Computed values

According to Stillinger-Weber (force field), an isolated sheet of W3MoS7Te (biaxially strained in plane by +2.4%) has an energy relative to the unstrained cell of 13.72 meV/atom and a mean in-plane stress, positive in tension of 2.971 N/m.
According to HSE06, Cs4Au6S5 in P31m (+4.5% biaxial strain in the (0001) plane) has a calculated band gap of 3.1 eV.
At the MACE-MPA-0 (machine-learned potential) level, ordered Nb0.5Ta0.5 in P4/mmm, no. 123 (at the lattice parameters of HfTa) shows a lowest optical phonon at the zone centre (negative if imaginary) of 83.59 cm⁻¹.
At the r2SCAN level, Ta3MoO6 in R3, no. 146 shows a density of states within about 0.2 eV of the Fermi level of 0.518 states/eV per atom.